| Formula | Symmetry | Case | Method | Remark | Highest Γ-point phonon frequency [1/cm] |
|---|---|---|---|---|---|
| Cd3Zn3S2Se4 | P3m1 | +0.8% uniaxial strain along [1-100] | r2SCAN | without LO-TO splitting | 320 |